1. monoclinic SrSeV₂O₈ (C2/m, monoclinic): PBEsol median energy of the optical transitions 5.504 eV
2. triclinic Ga₂AlIn₃N₆ (P1, triclinic): evGW@r²SCAN median energy of the optical transitions 7.465 eV
3. monoclinic Sn₄Ge₆S₂Te₇Se (Pm, monoclinic): PBEsol median energy of the optical transitions 1.477 eV, energy of mixing from Sn2Ge3SSe4 and Sn2Ge3STe4 in the R3m structure 6.570 meV/atom
4. chalcopyrite ZnSiAs₂, Sn_{Si} defect, sublattice concentration 1/8: TASK median energy of the optical transitions 4.951 eV